Computed values

Within LDA, a neutral hydrogen interstitial (H_i) in SiO2 in P1 (24-atom host supercell) is found to have a total magnetization of the cell of 1 μ_B and a largest local magnetic moment (spin contribution) of 0.920 μ_B.
Within PBE, Ge substituting for Al in B2 NiAl in Pm-3m (1 in 16) (remark: doubtful: it includes the strain energy of another functional's geometry) is found to have a ΔE_sub of 1.3 eV.
Within r2SCAN, the (100) surface of tetragonal CsO2 in I4/mmm (4.5 Å film) is found to have a D(E) averaged from about 0.2 eV below to about 0.2 eV above EF of 2.110 states/eV per atom.
A neutral Mo vacancy (site 2 of 2) in δ-MoN in P63mc (32-atom cell) was studied in LDA, where its D(E) averaged from about 0.4 eV below to about 0.4 eV above EF equals 0.432 states/eV per atom.
A neutral Ge-on-Hf antisite (site 1 of 2) in Hf2GeSiO8 in I-4 (24-atom cell) was studied in HSE06@PBE, where its theoretical width of the largest electronic gap close to EF equals 3.759 eV and its theoretical energy separation between the highest filled and lowest empty states equals 3.759 eV.
Within PET-OMat-S (machine-learned potential), a lead substitutional on bismuth (Pb_Bi) (site 7 of 8) in Bi4S3Se3 in Pm (1-in-16 replacement) (remark: doubtful: it includes the strain energy of another functional's geometry) is found to have a ΔE_sub of -0.1 eV.
Within PBEsol0, Mo2S2SeTe in P3m1 is found to have a theoretical width of the largest electronic gap close to EF of 1.486 eV and a theoretical energy separation between the highest filled and lowest empty states of 1.486 eV.
Within PBE, the (11-20) surface plane of CoFe in P-6m2 (6.2 Å thick film) (remark: not the ground state; doubtful) is found to have a D(E) averaged from about 0.2 eV below to about 0.2 eV above EF of 1.098 states/eV per atom and a spin polarization near the Fermi level of -72.53 %.